{"formula": "Be2SnSiAs4", "sg": "I-4", "case": "point defect Ga_Be (site 2 of 2), 1-in-10 replacement", "xc": "OFR2", "remark": "doubtful: it includes the strain energy of another functional's geometry", "substitutional energy [eV]": 0.87}
{"formula": "La2Au4Ga3Si", "sg": "C222", "case": "point defect In_Au (site 1 of 3), 1-in-12 replacement", "xc": "vdW-DF3-opt2", "remark": "doubtful: it includes the strain energy of another functional's geometry", "substitutional energy [eV]": 0.38}
{"formula": "HfPt2S3Se3", "case": "point defect As_S (site 2 of 3) in a sheet, 1-in-9 replacement", "xc": "DFT-PBEsol", "substitutional energy [eV]": 0.49}
{"formula": "SrNiGe3", "sg": "I4mm", "case": "point defect Fe_Ni, 1-in-5 replacement", "xc": "rVV10", "remark": "doubtful: it includes the strain energy of another functional's geometry", "substitutional energy [eV]": 0.75}
{"formula": "NaBa3BiO6", "sg": "R-3c", "case": "point defect F_O, 1-in-24 replacement", "xc": "r2SCAN+D3(BJ)-ATM", "substitutional energy [eV]": -1.39}
{"formula": "Ca2PtGe2", "sg": "C2/m", "case": "Sn substituting for Ge (4-fold site), 1 in 12", "xc": "r2SCAN+SOC", "remark": "doubtful: it includes the strain energy of another functional's geometry", "substitutional energy [eV]": 0.09}
{"formula": "pyrite-type RuS2", "sg": "Pa-3", "case": "N substituting for S, 1 in 16", "xc": "DFT-PBEsol", "substitutional energy [eV]": 3.11}
{"formula": "zinc-blende cadmium telluride", "sg": "F-43m", "case": "point defect Mo_Cd, 1-in-16 replacement", "xc": "vdW-DF-C09", "remark": "doubtful: it includes the strain energy of another functional's geometry", "substitutional energy [eV]": 3.67}
{"formula": "rock-salt strontium oxide", "sg": "Fm-3m", "case": "point defect Ta_Sr, 1-in-16 replacement", "xc": "vdW-DF2", "remark": "doubtful: the cell isn't fully relaxed", "substitutional energy [eV]": 5.46}
{"formula": "InGa3N4", "sg": "R3m", "case": "point defect Ge_In, 1-in-4 replacement", "xc": "DFT (r2SCAN)", "substitutional energy [eV]": 0.05}
{"formula": "A15 Mo3Pt", "case": "vanadium at the molybdenum position, 1-in-24 replacement", "xc": "PET-OMat-S (machine-learned potential)", "substitutional energy [eV]": -0.37}
{"formula": "cubic perovskite BaMoO3", "case": "point defect Br_O, 1-in-24 replacement", "xc": "DFT (r2SCAN)", "remark": "doubtful: the cell's symmetry or starting geometry may have kept it from a lower structure", "substitutional energy [eV]": 6.28}
{"formula": "La6Al7", "sg": "R-3m", "case": "point defect Gd_La (16-fold site), 1-in-12 replacement", "xc": "PET-OMat-S (machine-learned potential)", "substitutional energy [eV]": 0.09}
{"formula": "Fe2Pd9Bi", "sg": "P4/mmm", "case": "Ag substituting for Pd (site 4 of 4), 1 in 18", "xc": "DFT (r2SCAN)", "substitutional energy [eV]": 0.44}
{"formula": "ZrNbSi2As2", "sg": "P4mm", "case": "Ti substituting for Zr, 1 in 4", "xc": "hybrid DFT (HSE06)", "substitutional energy [eV]": 0.58}
{"formula": "Zr5NiSb3", "sg": "P63/mcm", "case": "point defect Ta_Zr (8-fold site), 1-in-20 replacement", "xc": "PET-OMAD-S (machine-learned potential)", "substitutional energy [eV]": 1.35}